compound, case, theory, remark, result
O vacancy with added N near the interface of orthorhombic Hf0.5Zr0.5O2(100) on amorphous SiO2, 0.7 Å into the orthorhombic Hf0.5Zr0.5O2 from interface 1, HSE06, one site in one model; a metastable level; includes a wider rearrangement of the stack; this method missed its lab check, transition level above valence band of orthorhombic Hf0.5Zr0.5O2 (+3/+2) 2.54 eV; transition level above valence band of orthorhombic Hf0.5Zr0.5O2 (+2/+1) 2.37 eV; transition level above valence band of orthorhombic Hf0.5Zr0.5O2 (+1/0) 2.91 eV
O vacancy near the o-Hf0.5Zr0.5O2(100)/a-Al2O3 interface, "0.0 Å into the amorphous Al2O3 from interface 1, at a site bonded to 2 Al + 1 Hf + 1 Zr", HISS, one site in one model; a lower structure may be missing; the same calculation in HSE06 missed its lab check, transition level above valence band of orthorhombic Hf0.5Zr0.5O2 (+2/+1) 4.88 eV